| Crystal | Space group | Method | Highest spin moment of any atom [μB] |
|---|---|---|---|
| rhombohedral Bi$_2$RuFeO$_6$ | No. 146 | r2SCAN | 3.935 |
| tetragonal CsRb$_2$FeF$_5$ | No. 127 | r2SCAN | 3.700 |